HSE06@PBE predicts that Ag2FBr [P4/nmm] has a calculated Eg^dir of 3.004 eV.
PBE gives Li2Mg3As2S [P4/mmm] a density ρ of 3.075 g/cm3, a mean distance to the closest neighbouring atom of 2.615 angstrom, an a-axis lattice constant of 3.860 angstrom, a unit-cell parameter c of 9.739 angstrom and a S-site bond length averaged over the 6 nearest neighbours of 2.636 angstrom.
PET-MAD-S 1.6 (machine-learned potential) gives ordered Hg0.5Zn0.5Se0.5Te0.5 [P3m1] an elastic stiffness c44 of 16.11 GPa, a Hill-averaged Poisson ratio of 0.320, a longitudinal acoustic velocity (polycrystalline average) of 3.280 km/s, a transverse wave speed cT in a polycrystalline solid of 1.686 km/s and a θD from elastic constants of 182.9 K.
HSE06 predicts that cubic perovskite CsCaBr3 [Pm-3m] (at 6 GPa) has a calculated bandgap of 5.8 eV.